According to r²SCAN, O interstitial in low-density amorphous InGaZnO4 (5.53 g/cm³) (charge -2, as an oxide ion, with O bonded to Ga at 1.84 Å, Zn at 1.97 Å, In at 2.18 Å, Zn at 2.28 Å) (remark: a learned potential made the glass) has a highest harmonic wavenumber of the defect's atoms, with the host held of 615 cm-1 and a Bader charge of that O of -1.31 e.